Within r2SCAN with half a core hole, an O atom (of a hydroxyl; neighbours Ga at 2.09 Å (which has 5 O), In at 2.11 Å (5 O), Zn at 2.23 Å (5 O); H at 0.991 Å; 0.99 Å from the defect) at interstitial H (charge +1; as a hydroxyl; nearest metals In at 2.5 Å, Ga at 2.6 Å, Ga at 2.7 Å, Zn at 2.7 Å and In at 3.0 Å) in InGaZnO$_{4}$ in the amorphous state (broadened by 1 eV, energy scale aligned to the experimental peak of ZnO) (remark: such values missed their lab check; a learned potential made the glass) is found to have an O K-edge absorption onset at a cross section of 0.25 Mb of 533.16 eV, an O K-edge XAS centroid (528–548 eV) of 539.87 eV, a 1st peak energy in O K-XANES (of 2 peaks) of 538.0 eV and an E$_{peak}$ (O K-edge XAS, 2nd of 2 peaks) of 540.6 eV.